Simulation summary

Within PBEsol on r²SCAN geometries, Co_Cu in Al2Cu (I4/mcm, No. 140) (remark: not checked against measurements) is found to have a Co impurity formation energy, referenced to bulk Co and bulk Cu of -0.74 eV. Within LC-ωPBE-D3(BJ)/SMD//B3LYP-D4, the aqueous-phase Si-H cleavage reaction between HF and the Si(GeH3)2(SiH3)-H cluster representing SiGe (3 additional explicit water molecules, 1 M etchant, associative mechanism) (remark: this method missed its lab check) is found to have a maximum Gibbs energy rise from the reactants or any minimum to a later transition state at 25 °C of 92.2 kJ/mol and a log10 of the Eyring rate constant per bond (s⁻¹) at 25 °C and 1 M etchant of -3.4. Within r²SCAN ΔSCF on r²SCAN+rVV10 geometries, a C atom (in C6H16HfN2; bonded to 3 H and C; one of 2 alike) of the adsorbed product of the step O-H* + O-Hf(NEtMe)3* → (O)2Hf(NEtMe)2* + HNEtMe (earlier: Hf(NEtMe)4 binds at O-H and loses NEtMe as HNEtMe) on surface-hydroxylated (0001) α-Al2O3 (areal density of bridging OH = 15.3 nm⁻²) (adsorption density 0.73 nm⁻²) (remark: not checked against measurements; the product may have lower forms) is found to have a C 1s photoelectron peak shift on the binding-energy scale, taking C bonded to 3 H and one C in vapor-phase TEMAH as zero of -1.20 eV, an initial-state part of the C 1s shift (relative to C bonded to 3 H and C in gaseous Hf(NEtMe)4) of -0.46 eV and a final-state (screening) part of the C 1s shift (relative to C bonded to 3 H and C in gaseous Hf(NEtMe)4) of -0.74 eV. The reaction Ru(EtCp)(dmpd) → Ru(EtCp)* + dmpd* (Ru(EtCp)(dmpd) = (2,4-dimethylpentadienyl)(ethylcyclopentadienyl)ruthenium) at a full inhibitor layer of acetylacetone (enol) (bound by Hacac → C5H7O2* + ½ H2; 3.4 per nm²), less one molecule per cell, on clean (100) surface of TiN (lateral cell area 1.78 nm², under 10 Pa of gas) was studied in transition-state theory on rev-vdW-DF2//r²SCAN+rVV10 (remark: not checked against measurements; from a constrained structure, not a true saddle; with estimated vibrations), where its log10 of the reaction probability per impingement at T = 250 °C equals -52.9. Within r²SCAN+rVV10, the band of the antisymmetric deformation of SiH3 bonded to Ge (2 modes per cell) at the reacting site after the step SiH4(g) → SiH3* + H* (at two bonded surface atoms (bare Ge and bare Ge)) on H-terminated Si(110) (apart from the reaction site) (cell covering 1.3 square nanometres) (remark: not checked against measurements; this method's intensities are noisy on Si and Ge, and weak ones by twofold or more; the product may have lower forms) is found to have an infrared band strength per cell for out-of-plane polarisation of 3.4 km/mol. An In atom (bonded to 6 O; 3.58 Å from the defect) at interstitial H (charge +1; as a hydroxyl; nearest metals In at 2.7 Å, In at 2.8 Å, In at 2.8 Å, In at 3.0 Å and In at 3.0 Å) in amorphous ternary oxide containing indium and gallium in a mole ratio of 3 to 1 was studied in LAK on r²SCAN geometries (remark: such values missed their lab check, which had only other elements; a learned potential made the glass; includes a lasting rearrangement of the glass; the sign means little, as η is near 1), where its nuclear quadrupole interaction constant C_Q(¹¹⁵In) equals 203 MHz. Within transition-state theory on r²SCAN+rVV10, the reaction [C4H7O]* + MoCl5 → Cl* + [C4H7O]MoCl4* at a full inhibitor layer of butanal (bound by butanal → C4H7O* + ½ H2; 3.8 per nm²) on bare Ru(0001) (1.57 nm² cell, gas at 10 Pa) (remark: not checked against measurements; from a constrained structure, not a true saddle; the adsorbed precursor is ionized, so this holds only at about one per cell; the rate leaves out the wait in a deeper state, so may be far too fast; the top may be a constrained point on the way into the layer; with estimated vibrations) is found to have a log10 of the net rate per site in s⁻¹ at 250 °C, ignoring competing reactions of 4.1, a log10 of the net rate per site in s⁻¹ at 400 °C, ignoring competing reactions of 4.1 and a log10 of the net rate per site in s⁻¹ at 550 °C, ignoring competing reactions of 4.0. Within r²SCAN+rVV10//rev-vdW-DF2, the reaction CH3NH* → CH3* + NH* on Mo/N-terminated β-Mo2N(001) (remark: the same calculation in rev-vdW-DF2 missed its lab check) is found to have a forward barrier Ea,fwd, referenced to the adsorbed reactant of 1.70 eV.